Task: estimate the GLLB-SC result for tetragonal Sn2ZrTiO6 (P4/mmm, No. 123) (at a pressure of 12 GPa).
Answer: calculated smallest valence-to-conduction band gap at the same k-point 2.265 eV

Q: What does DFT (r2SCAN) give for YVO4 (I41/amd)?
A: The highest spin moment of any atom is 0.000 μB.

Task: estimate the DFT-PBE result for hexagonal CdTe.
Answer: C33 61.82 GPa, C44 11.01 GPa, ν_H 0.335, longitudinal sound speed in the polycrystalline material 3.085 km s⁻¹, S-wave velocity of the polycrystalline material 1.538 km s⁻¹ and Θ_D (elastic) 155.2 K
Experiment gives CdTe (F-43m) a Poisson's ratio of 0.4. Experiment gives CdTe (cubic, F-43m) a Debye temperature of 160 K. Experiment gives CdTe (zincblende, F-43m) a longitudinal speed of sound of 3.4 km/s (300 K) and a transverse speed of sound of 1.7 km/s (300 K).

Task: estimate the DFT-PBE result for monoclinic La2YLuO6 (Pm, No. 6) (+1.5% [100] uniaxial strain).
Answer: calculated smallest valence-to-conduction band gap at the same k-point 4.161 eV